Calculated properties

We ran DFT (PBEsol) on SmCo2Al3 (space group P6/mmm, no. 191) (+1.5% biaxial strain in the (0001) plane) and found that its theoretical bandgap energy is 0.00 eV.

We ran AM05 on Sc2Tl (space group P63/mmc, no. 194) and found that its electronic DOS in a window of about ±0.2 eV centered on the Fermi energy is 1.412 states/eV per atom.

When CdZn5O6 (space group Cm) is calculated with revPBE+D3(BJ) (remark: doubtful: it includes the strain energy of another functional's geometry), the formation energy per atom is -1.23 eV atom⁻¹.

When Cd4Zn2Se3Te3 (space group Cm) is calculated with PET-OMAD-S+D3(BJ) (machine-learned potential), the cell volume per atom is 28.0 Å3/atom.

When a 2D form of MoSeTe (+4.5% biaxial strain in its plane) is calculated with DFT (PBE) (remark: doubtful), the electronic DOS in a window of about ±0.2 eV centered on the Fermi energy is 0.283 states/eV per atom.

We ran DFT (PBEsol) on CoNi3Si8 (space group Cmmm, no. 65) (-0.8% uniaxial strain along [010]) and found that its maximum first-shell bond length around nickel is 2.338 angstrom and its average lateral strain is 0.314 %.

When Mo2Ti3N5 (space group Immm) is calculated with DFT (PBE), the electronic DOS in a window of about ±0.2 eV centered on the Fermi energy is 0.432 states/eV per atom.

We ran rigid-ion Morse (force field) on Ba2ZrTiO6 (space group P4/mmm) (-1% biaxial strain in the (110) plane) and found that its E(ε) − E(0) is 2.660 meV/atom and its mean in-plane stress σ_∥ (positive = tensile) is -3.167 GPa.

We ran DFT (PBE) on ZrTiSi2 (space group Pmn21, no. 31) (-2.4% biaxial strain in the (001) plane) and found that its maximum first-shell bond length around silicon is 2.922 angstrom and its lattice strain perpendicular to the (001) planes is 1.297 %.

When AgCu4NiSn2 (space group R3m, no. 160) is calculated with DFT (PBEsol), the cell volume per atom is 14.4 Å3/atom.

When NiZnGa4 (space group C2/m, no. 12) (-0.75% biaxial strain in the (001) plane) is calculated with DFT-LDA, the theoretical bandgap energy is 0.00 eV.

We ran DFT (PBEsol) on Na3AgO (space group Pm-3m, no. 221) (-2.4% biaxial strain in the (001) plane) and found that its E(ε) − E(0) is 5.480 meV/atom and its mean in-plane stress σ_∥ (positive = tensile) is -1.822 GPa.

When PbSe (Fm-3m) is measured, the electron mass is 0.07 m_e (300 K). We ran r2SCAN meta-GGA on lead selenide (PbSe) (space group Cmcm, no. 63) and found that its electron band mass is 0.15 m0.

When SrCo2ZrO6 (space group P4/mmm, no. 123) (at 6 GPa) is calculated with DFT (PBEsol), the length of lattice vector a is 3.617 angstrom, the length of lattice vector c is 7.460 angstrom, the theoretical density is 6.681 g/cm³, the mean nearest-neighbour distance is 1.970 angstrom, the shortest center-to-vertex distance in the O coordination polyhedron is 1.840 angstrom and the maximum first-shell bond length around oxygen is 1.868 angstrom.

We ran DFT (PBEsol) on Sr2MnVO6 (space group P4/mmm, no. 123) and found that its formation energy per atom is -2.66 eV atom⁻¹.

We ran r2SCAN meta-GGA on Ca2HfZrO6 (space group Fm-3m, no. 225) (at 3 GPa) (remark: doubtful) and found that its harmonic mean of the directional hole effective masses is 1.263 m0.

We ran HSE06 hybrid DFT on a 2D form of GaAsSe2Te (on the lattice of ScAsSe2Te) (remark: doubtful) and found that its valence band maximum below the vacuum level is 5.93 eV.

When L12 Pt3Sn is calculated with r2SCAN meta-GGA, the theoretical bandgap energy is 0.00 eV.

We ran DFT (PBEsol) on InAl2As3 (space group C222, no. 21) (-1.6% uniaxial strain along [010]) and found that its cell volume per atom is 24.4 Å3/atom.

Experimentally, Mg0.5Zn0.5O (alloy) has a band gap of 4.5 eV (film). When MgZnO2 (space group R-3m, no. 166) (+4.5% uniaxial strain along [0001]) is calculated with PBE0@PBE, the theoretical bandgap energy is 4.51 eV.

When Hf5ZrN6 (space group P-62m, no. 189) is calculated with CHGNet 0.3.0 (machine-learned potential), the cell volume per atom is 11.8 Å3/atom.

When ZnCdGe2O6 (space group R3, no. 146) (at 10 GPa) is calculated with DFT-LDA, the cell volume per atom is 9.9 Å3/atom.

We ran r2SCAN meta-GGA on WMoSTe3 (space group P3m1, no. 156) (-2.4% biaxial strain in the (0001) plane) (remark: doubtful) and found that its harmonic mean of the directional hole effective masses is 0.683 m0.

When AuAg2Sn (space group P-6m2) is calculated with DFT (PBEsol) (remark: without LO-TO splitting), the highest-frequency Γ mode without LO–TO splitting is 156 cm-1.

We ran PBEsol+SOC on Zr2InB (space group P63/mmc, no. 194) and found that its theoretical bandgap energy is 0.00 eV.

When HfTaCSi (space group R3m, no. 160) is calculated with r2SCAN+rVV10, the electronic DOS in a window of about ±0.2 eV centered on the Fermi energy is 0.565 states/eV per atom and the mean Fermi speed is 4.544 10⁵ m/s.

When L11 PtCu (space group R-3m) is calculated with SCAN, the mean Fermi speed is 8.077 10⁵ m/s.

We ran DFT (PBEsol) on TiSi (space group Cmmm) (-1.2% biaxial strain in the (100) plane) (remark: without LO-TO splitting) and found that its highest-frequency Γ mode without LO–TO splitting is 375 cm-1.

We ran DFT (PBE) on Sc3InO6 (space group R3, no. 146) (-2.4% uniaxial strain along [0001]) and found that its average lateral strain is 0.604 %.

In the lab, TiC (Fm-3m) shows a bulk modulus of 242 GPa (NaCl structure, from elastic constants). We ran GFN1-xTB (tight binding) on rock salt titanium carbide (space group Fm-3m, no. 225) and found that its K_0 is 273 GPa.

When SrSn2 (space group P6/mmm) is calculated with DFT (PBEsol) (remark: without LO-TO splitting), the highest-frequency Γ mode without LO–TO splitting is 152 cm-1.

We ran rev-vdW-DF2 on RhCo (space group P-6m2) (+2% biaxial strain in the (0001) plane) and found that its electronic DOS in a window of about ±0.2 eV centered on the Fermi energy is 1.262 states/eV per atom, its mean Fermi speed is 3.246 10⁵ m/s, its near-E_F spin polarization is -6.41 %, its maximum local spin moment is 1.888 μ_B, its E(ε) − E(0) is 13.76 meV/atom and its mean in-plane stress σ_∥ (positive = tensile) is 8.534 GPa.